{"formula": "HfB₂(0001)/Zn₂PN₃(100) junction", "xc": "r2SCAN+rVV10", "remark": "this method failed a lab check: work of separation", "work of interfacial separation [J/m²]": 2.79}
{"formula": "Zr₃Al₃C₅(0001)/MgO(100) junction", "xc": "r2SCAN+rVV10", "remark": "this method failed a lab check: work of separation", "work of interfacial separation [J/m²]": 1.15}
{"formula": "Hf₂S(0001)/TiSi₂(111) (Fddd) junction", "xc": "r2SCAN+rVV10", "work of interfacial separation [J/m²]": 3.67, "shortest interatomic distance across the interface [angstrom]": 2.57, "Φ(Hf₂S) − Φ(TiSi₂) [eV]": -0.05}
{"formula": "corundum-type Ga₂O₃(011̄2) covered by Cr(110)", "xc": "r2SCAN+rVV10", "remark": "this method failed a lab check: a work of adhesion's change between two substrates", "work of separation (WoS) [J/m²]": 2.47, "work of adhesion Wad (at most 2γ_metal) [J/m²]": 2.47, "wetting angle θ [°]": 102}
{"formula": "Ta₂Se(001)/InAs(110) junction", "xc": "r2SCAN+rVV10", "remark": "this method failed a lab check: work of separation", "work of interfacial separation [J/m²]": 0.31}
{"formula": "Cu₃Au(110)/MgAg(110) junction", "xc": "r2SCAN+rVV10", "work of interfacial separation [J/m²]": 2.60, "shortest interatomic distance across the interface [angstrom]": 2.63, "Φ(Cu₃Au) − Φ(MgAg) [eV]": 0.50}
{"formula": "YGa₂(101̄1)/PdCoO₂(011̄2) junction", "xc": "r2SCAN+rVV10", "work of interfacial separation [J/m²]": 2.28, "shortest interatomic distance across the interface [angstrom]": 1.97, "Φ(YGa₂) − Φ(PdCoO₂) [eV]": -0.89}
{"formula": "Sc₂O₃(110) covered by Cu(001)", "xc": "r2SCAN+rVV10", "remark": "this method failed a lab check: a work of adhesion's change between two substrates", "work of separation (WoS) [J/m²]": 1.10, "work of adhesion Wad (at most 2γ_metal) [J/m²]": 1.10, "wetting angle θ [°]": 117}
{"formula": "B-ended TaB₂(0001) covered by Al(111)", "xc": "r2SCAN+rVV10", "work of separation (WoS) [J/m²]": 2.39, "work of adhesion Wad (at most 2γ_metal) [J/m²]": 2.06, "wetting angle θ [°]": 0, "metal–substrate distance [angstrom]": 2.05}
{"formula": "Mo-ended Mo₃Si(110) covered by In(101)", "xc": "r2SCAN+rVV10", "work of separation (WoS) [J/m²]": 3.25, "work of adhesion Wad (at most 2γ_metal) [J/m²]": 1.03, "wetting angle θ [°]": 0, "metal–substrate distance [angstrom]": 1.85}
{"formula": "FeNi₃(110)/PbS(110) junction", "xc": "r2SCAN+rVV10", "remark": "this method failed a lab check: work of separation", "work of interfacial separation [J/m²]": 2.09}
{"formula": "R-3m KPrO2(10-14) on Pbcn BiVO4(010)", "xc": "r2SCAN+rVV10", "work of interfacial separation [J/m²]": 1.00, "shortest interatomic distance across the interface [angstrom]": 2.13, "dipole-induced potential shift at the interface [eV]": -2.45}